Relaxed structures from a DFT study of these cases:
- bulk tetragonal (P42/nmc) HfO2; clamped to the polar phase's lattice in its (100) plane, pseudocubic indices, fourfold axis in the plane along the polar phase's long axis
- bulk rutile RuO2; stress-free
- a shorted capacitor of tetragonal (P42/nmc) HfO2 (100) between O-ended RuO2(100) electrodes; 8 cation planes thick, clamped to the polar phase's lattice, pseudocubic indices, fourfold axis in the plane along the polar phase's long axis, rutile RuO2 strained to fit the film, abrupt single-domain model

They can include metastable forms, forms that only their symmetry keeps from distorting, and reference structures, such as a clean host or a free molecule. Many lattices were held, and may come from another functional. Learned potentials proposed many of the starting structures, and made any amorphous part.

A periodic stack of film and electrode (48 Hf, 156 O and 30 Ru atoms), relaxed in r2SCAN+rVV10 with its third lattice vector free:
234
Lattice="5.2214 0 0 0 15.0354 0 -0.6886 1.5541 32.1073" pbc="T T T"
Hf 0.16 0.014 0.1
Hf 2.685 2.728 0.091
Hf 2.455 12.585 0.09
O 3.704 6.451 0.917
O 3.854 8.971 0.998
O 3.845 1.359 1.051
O 3.955 13.871 1.051
O 1.379 3.929 1.155
O 4.097 3.922 1.201
O 1.32 1.387 1.318
O 1.114 11.435 1.265
O 3.678 11.442 1.324
O 1.099 6.432 1.406
O 1.222 8.972 1.393
O 1.279 13.882 1.564
Hf 2.692 5.182 2.329
Hf 4.958 7.683 2.336
Hf 2.736 0.133 2.41
Hf 5.107 2.589 2.39
Hf 2.646 10.105 2.473
Hf 4.986 12.64 2.508
O 3.227 3.302 3.345
O 4.422 5.876 3.349
O 4.515 0.814 3.379
O 3.204 8.319 3.361
O 4.476 10.799 3.45
O 3.258 13.391 3.451
O 1.859 0.843 4.094
O 0.648 3.37 4.059
O 1.845 5.827 4.07
O 0.622 8.353 4.073
O 1.828 10.91 4.111
O 0.614 13.344 4.204
Hf 0.086 5.171 5.036
Hf 2.407 2.664 5.067
Hf 2.357 7.635 5.075
Hf 0.101 10.152 5.133
Hf 2.38 12.69 5.142
Hf 0.113 15.182 5.12
O 3.943 3.898 6.039
O 3.758 6.392 6.046
O 3.916 8.894 6.043
O 3.789 1.403 6.052
O 3.77 11.415 6.072
O 3.931 13.939 6.092
O 1.322 3.901 6.435
O 1.146 6.395 6.428
O 1.181 1.404 6.465
O 1.317 8.894 6.453
O 1.171 11.417 6.49
O 1.321 13.94 6.506
Hf 5.005 2.665 7.422
Hf 2.714 5.142 7.413
Hf 4.98 7.64 7.42
Hf 2.71 10.152 7.431
Hf 4.983 12.672 7.442
Hf 2.725 15.198 7.445
O 4.484 0.842 8.411
O 3.243 3.328 8.41
O 4.48 5.815 8.401
O 3.228 8.321 8.391
O 4.468 10.833 8.393
O 3.224 13.357 8.414
O 0.643 3.318 9.148
O 1.866 5.825 9.119
O 0.625 8.332 9.115
O 1.856 10.844 9.133
O 0.601 13.36 9.148
O 1.88 0.822 9.17
Hf 2.405 2.653 10.141
Hf 0.121 5.136 10.117
Hf 2.375 7.645 10.105
Hf 0.094 10.158 10.102
Hf 2.356 12.676 10.11
Hf 0.105 15.199 10.125
O 3.922 8.9 11.044
O 3.759 11.422 11.046
O 3.79 1.399 11.129
O 3.964 3.889 11.115
O 3.787 6.389 11.08
O 3.912 13.944 11.073
O 1.162 1.396 11.518
O 1.361 3.896 11.517
O 1.179 6.392 11.467
O 1.304 8.901 11.455
O 1.134 11.42 11.468
O 1.296 13.932 11.479
Hf -0.234 7.624 12.43
Hf 2.689 10.157 12.399
Hf -0.263 12.695 12.429
Hf 2.7 15.166 12.448
Hf -0.193 2.671 12.513
Hf 2.754 5.175 12.493
O 3.255 8.346 13.388
O 4.41 10.909 13.391
O 3.182 13.351 13.397
O 3.303 3.418 13.517
O 4.521 5.834 13.483
O 4.354 0.928 13.57
O 0.671 8.343 14.093
O 1.85 10.85 14.09
O 0.549 13.412 14.142
O 1.791 0.77 14.152
O 0.664 3.293 14.231
O 1.884 5.884 14.153
Hf 0.031 10.086 14.975
Hf 2.556 2.444 15.097
Hf 2.393 7.675 15.146
Hf 2.259 12.686 15.099
Hf 0.228 5.127 15.223
Hf 0.043 15.184 15.244
O 3.869 8.947 15.954
O 3.801 6.442 16.133
O 3.774 13.905 16.068
O 0.828 11.464 16.233
O 3.906 1.406 16.301
O 1.839 3.918 16.325
O 3.472 11.461 16.366
O 1.244 1.36 16.479
O 1.187 6.473 16.538
O 1.28 8.991 16.46
O 1.253 13.892 16.598
O 4.384 4.025 16.679
Hf -0.287 7.869 17.378
Hf 4.836 12.593 17.509
Hf 2.879 5.253 17.631
Hf 2.244 10.414 17.605
Hf 2.684 15.137 17.576
Hf 0.467 2.814 17.694
O 3.263 8.925 18.442
O 4.357 14.296 18.523
O 2.455 1.834 18.641
O 1.113 4.422 18.612
O 4.555 6.385 18.63
O 1.032 11.641 18.665
O 3.625 11.553 18.97
O 0.423 8.885 19.128
O 2.123 6.633 19.236
O -0.08 1.698 19.282
O 1.825 14.208 19.258
O 3.454 4.225 19.415
Ru 0.469 7.147 20.145
Ru 3.969 9.77 20.085
Ru 2.086 12.415 20.137
Ru 0.182 14.918 20.133
Ru 3.518 2.391 20.173
Ru 1.871 5.008 20.312
O 2.329 10.583 20.888
O 0.45 13.136 20.949
O 4.091 8.039 20.969
O 3.756 15.622 20.95
O 1.962 3.153 21.055
O 0.232 5.49 21.156
O -0.344 10.615 21.532
O 1.425 8.083 21.576
O 3.061 13.114 21.592
O 1.177 15.596 21.619
O 4.56 3.006 21.684
O 2.935 5.586 21.784
Ru 1.275 9.892 22.387
Ru 4.684 12.386 22.44
Ru 0.999 2.307 22.512
Ru 2.998 7.391 22.468
Ru 2.821 14.867 22.477
Ru 4.493 4.767 22.611
O 2.643 1.592 23.347
O 2.882 9.19 23.282
O 1.11 11.655 23.275
O 4.472 14.156 23.317
O 0.914 4.06 23.401
O 4.535 6.596 23.38
O 1.951 6.638 23.942
O 0.256 9.168 23.898
O 0.042 1.559 24.016
O 3.698 11.697 23.961
O 1.85 14.145 24.007
O 3.533 4.039 24.053
Ru 1.943 4.831 24.827
Ru 0.363 7.388 24.772
Ru 3.859 9.92 24.774
Ru 2.046 12.374 24.829
Ru 3.637 2.265 24.876
Ru 0.21 14.835 24.871
O 0.356 5.587 25.644
O 3.986 8.142 25.578
O 2.038 3.053 25.717
O 2.222 10.608 25.659
O 0.397 13.057 25.694
O 3.79 15.53 25.739
O 2.981 5.617 26.229
O 1.376 8.129 26.236
O 4.645 3.02 26.334
O -0.396 10.581 26.328
O 2.994 13.059 26.385
O 1.187 15.557 26.386
Ru 3.019 7.426 27.028
Ru 4.541 4.834 27.111
Ru 1.043 2.313 27.208
Ru 1.244 9.866 27.161
Ru -0.579 12.34 27.223
Ru 2.805 14.823 27.27
O 4.596 6.621 27.849
O 0.888 4.118 27.983
O 2.9 9.162 27.982
O 2.656 1.597 28.103
O 1.038 11.592 28.093
O 4.435 14.1 28.123
O 2.053 6.722 28.498
O 3.468 4.195 28.607
O 0.279 9.016 28.626
O 0.002 1.603 28.69
O 3.675 11.564 28.729
O 1.799 14.084 28.762
Ru 1.846 5.029 29.415
Ru 0.402 7.165 29.371
Ru 3.649 2.462 29.512
Ru 3.916 9.741 29.498
Ru 2.047 12.279 29.548
Ru 0.174 14.89 29.559
O 4.009 7.894 30.253
O 1.997 3.292 30.369
O 0.179 5.483 30.413
O 2.339 10.461 30.484
O 3.801 15.741 30.492
O 0.517 13.108 30.752
O -0.61 3.164 30.972
O 2.848 5.686 31.017
O 3.096 13.041 31.03
O 1.075 7.694 31.149
O -0.179 10.28 31.074
O 1.058 15.737 31.174
Hf 4.498 6.748 31.992
Hf 1.571 9.369 32.091
Hf 4.419 11.898 32.092
